## La₂O₃ [R-3]
DFT-PBEsol results
formation energy: -3.39 eV per atom
experiment: La2O3 (hexagonal, P-3m1): formation enthalpy = -428.7 kcal/mol (298.15 K)

## SrMgGa₄ [P6/mmm]
PET-MAD-S 1.6 (machine-learned potential) results
formation energy: -0.38 eV per atom

## Mo₂WB₆ [R-3m]
hybrid DFT (HSE06) results
formation energy: -0.21 eV per atom

## Sr₃CaHg₂Ge₂ [P-4m2]
DFT-PBEsol results
formation energy: -0.62 eV per atom

## SrYPt₂ [Amm2]
r2SCAN+rVV10 results
remark: doubtful: it includes the strain energy of another functional's geometry
formation energy: -1.04 eV per atom

## Cs₃Ta₂BiO₉ [P-3m1]
MACE-MPA-0 (machine-learned potential) results
formation energy: -2.08 eV per atom

## ZrPtSe₂Te₂ [P3m1]
optB88-vdW results
remark: doubtful: it includes the strain energy of another functional's geometry
formation energy: -0.74 eV per atom

## Cs₂Hg₃Hf₂S₈ [P-1]
r2SCAN+rVV10 results
remark: doubtful: it includes the strain energy of another functional's geometry
formation energy: -1.14 eV per atom

## BaCdSe₂ [P6₃/mmc]
hybrid DFT (HSE06) results
formation energy: -1.37 eV per atom

## Cd7S4Te3 [R3m]
DFT (LDA) results
remark: doubtful: it includes the strain energy of another functional's geometry
formation energy: -0.49 eV per atom

## KNaCu₂Te₂ [P-3m1]
DFT-PBEsol results
formation energy: -0.51 eV per atom

## Mn2AlGe [I4mm]
AM05 results
remark: doubtful: it includes the strain energy of another functional's geometry
formation energy: -0.23 eV per atom

## Li₂YBiTe₄ [P2/m]
PET-OMat-S (machine-learned potential) results
formation energy: -0.91 eV per atom

## Na₂AlGaS₄ [I-4]
r2SCAN+D3(BJ) results
formation energy: -1.35 eV per atom

## WHf₂O₆ [C2]
hybrid DFT (HSE06) results
formation energy: -2.64 eV per atom

## ZrAu2Al [P63/mmc]
PET-OMat-S (machine-learned potential) results
formation energy: -0.57 eV per atom